Computed values

r2SCAN+rVV10 predicts that Na2MgGeBr6 (R3) has an average QTAIM atomic volume of Na of 9.5 Å^3, an average QTAIM atomic volume of Mg of 6.1 Å^3, an average QTAIM atomic volume of Ge of 17.9 Å^3 and an average QTAIM atomic volume of Br of 38.6 Å^3.

r2SCAN+U gives KAc2UO6 (Pnnm) a U atomic magnetic moment μ(U) of 0.88 μB.

r2SCAN predicts that Ti5TaRh6 (#71) has a Drude plasma frequency of 3.33 eV, a Fermi velocity v_F (rms) of 3.51 ×10⁵ m/s, a ρ·λ of 19.0 ×10⁻¹⁶ Ω m², a minimum plasma energy ħω_p of 3.06 eV, a highest plasma frequency ω_p in any direction of 3.47 eV and an electrical resistivity times electron mean free path (ρ·λ) for transport along the best axis of 14.5 ×10⁻¹⁶ Ω m².

r2SCAN+rVV10 gives Eu2TeI2 (#164) a Eu atomic magnetic moment μ(Eu) of 6.91 μB, a Te atomic magnetic moment μ(Te) of -0.07 μB and an I atomic magnetic moment μ(I) of -0.04 μB.